Calculated properties

| Formula | Space group | Method | Debye characteristic temperature from elastic data [K] |
|---|---|---|---|
| Mg2PI | R-3m, no. 166 | LDA | 321.8 |